First-principles data

Formula; Space group; Theory; Result
Sr₄BiAsO; I4mm, #107; r²SCAN+rVV10 shifted to the HSE06 gap; "RI (long-wavelength limit) 2.71; electronic part of the relative permittivity (εel) 7.35; refractive index n (λ = 589 nm) 3.27; zero-frequency electronic birefringence Δn(0) 0.065; double refraction for 589 nm light 0.250; direct absorption onset at α = 1 μm⁻¹ 1.73 eV"
VRhSi; Pnma, #62; r²SCAN; "d ln μ/d ln V of the magnetic moment μ 1.69; bulk modulus of elasticity 187 GPa"
Sc₆C₂Sb₃; I4/mmm, #139; r²SCAN; "perceptual lightness L* 69; CIELAB a* 1; b* value -3; chroma in the CIE L*a*b* colour space 3"
Pd₆AuAs; C2/m, #12; r²SCAN; "ε″ (interband, 3 eV) 11; ε″ (interband, 5 eV) 6.1"
Sc₅Sn; Cmmm, #65; r²SCAN; D(EF) 0.79 per eV per atom
AgAuSe; P2₁, #4; r²SCAN+rVV10; "ε″ (interband, 3 eV) 12; ε″ (interband, 5 eV) 7.5"
CsLiGeP₂; C2/m, #12; r²SCAN+rVV10; DOS-weighted average of E − E_VBM over occupied P 3p states -2.47 eV
CoGe₂ (cobalt digermanide); Fm-3m, #225; r²SCAN; "ε″ (interband, 0.5 eV) 43; ε″ (interband, 0.75 eV) 26; ε″ (interband, 1 eV) 21; ε″ (interband, 1.25 eV) 15; ε″ (interband, 1.5 eV) 14; ε″ (interband, 2 eV) 14"
NaBH4; Pnma; r²SCAN; "electron mass parallel to the b-axis 0.58 m_0; me*[001] 0.66 m_0; me*[100] 1.0 m_0"
CsAlPH; P6₃mc, #186; r²SCAN; "mh* (ab plane) 1.6 m_0; hole effective mass along the c axis 0.78 m_0"
Fe2Rh3Ir3; Pmmm; r²SCAN; "Fe 3d PDOS at EF (states/eV/Fe atom) 0.56; Rh 4d PDOS at EF (states/eV/Rh atom) 0.80; Ir 5d PDOS at EF (states/eV/Ir atom) 0.82"
ZnP₃; Pmmn, #59; r²SCAN; "ε″ (interband, 0.5 eV) 0.02; ε″ (interband, 0.75 eV) 0.00; ε″ (interband, 1 eV) 0.03; ε″ (interband, 1.25 eV) 0.32; ε″ (interband, 1.5 eV) 0.93; ε″ (interband, 2 eV) 1.5"